Computed values

IrIn2O6 [P42/mnm, No. 136] was studied in DFT (r2SCAN), where its nearest-neighbour Ir–O distance equals 1.87 Å and its nearest-neighbour In–O distance equals 2.10 Å. Within r²SCAN+rVV10, moncheite (PtTe2) is found to have a nearest-neighbour Pt–Te distance of 2.70 Å. Zr5S8 [R-3m, No. 166] was studied in DFT (r2SCAN), where its nearest-neighbour Zr–S distance equals 2.55 Å. Within DFT (r2SCAN), W3V5 [Cmmm, No. 65] is found to have a smallest vanadium–vanadium separation d_min of 2.61 Å and a nearest-neighbour V–W distance of 2.61 Å. Within r²SCAN+rVV10, Zr2NiSe6 [C2/m, No. 12] is found to have a nearest-neighbour Ni–Se distance of 2.29 Å and a nearest-neighbour Zr–Se distance of 2.70 Å. Within DFT (r2SCAN), ZnCuPt2 [I4/mmm, No. 139] is found to have a nearest-neighbour Pt–Cu distance of 2.64 Å and a nearest-neighbour Pt–Zn distance of 2.64 Å. PaGa2InCl8 [P2/m, No. 10] was studied in r²SCAN+rVV10, where its nearest-neighbour Pa–Cl distance equals 2.52 Å, its nearest-neighbour Ga–Cl distance equals 2.62 Å and its nearest-neighbour In–Cl distance equals 3.12 Å. Within DFT (r2SCAN), PtAu [P-3m1] is found to have a smallest gold–gold separation d_min of 2.80 Å and a smallest platinum–platinum separation d_min of 2.80 Å. Within r²SCAN+rVV10, SnTl2IBrCl2 [I4mm, No. 107] is found to have a nearest-neighbour Sn–Cl distance of 2.71 Å, a nearest-neighbour Sn–Br distance of 2.88 Å, a nearest-neighbour Tl–Br distance of 3.11 Å, a nearest-neighbour Sn–I distance of 3.17 Å and a nearest-neighbour Tl–I distance of 3.31 Å. BaSrO4 [C2/m, No. 12] was studied in DFT (r2SCAN), where its smallest oxygen–oxygen separation d_min equals 1.48 Å, its nearest-neighbour Sr–O distance equals 2.54 Å and its nearest-neighbour Ba–O distance equals 2.65 Å. Within DFT (r2SCAN), Pd3S [Cmcm] is found to have a nearest-neighbour Pd–S distance of 2.30 Å. orthorhombic TiLaO3 [Pnma, No. 62] was studied in DFT (r2SCAN), where its nearest-neighbour Ti–O distance equals 2.01 Å and its nearest-neighbour La–O distance equals 2.43 Å.